EAM (force field) predicts that intermetallic Co2Ni2Cu3 [Imm2] (at 4 gigapascals) has a V/N of 11.1 Å3/atom.

DFT (PBEsol) gives In2AlN2P [Imm2] a V/N of 16.5 Å3/atom.